Calculated properties

With rev-vdW-DF2, we obtain for Mo(HCl)(NH)Cl2 on Mo/N-terminated β-Mo2N(001) (remark: some starts fell apart, so it may be short-lived) a molybdenum–nitrogen bond length in the adsorbate of 2.02 Å and a nitrogen–hydrogen bond length in the adsorbate of 1.03 Å.